HSE06 on r2SCAN geometries predicts that an O atom (bonded to 2 In, 1 Ga and 1 Zn at 2.09 to 2.18 Å) in amorphous InGaZnO4 (defect-free, quenched sample 2) (remark: such values missed their lab check; a learned potential made the glass) has a quadrupole coupling C_Q of ¹⁷O of -2.45 MHz.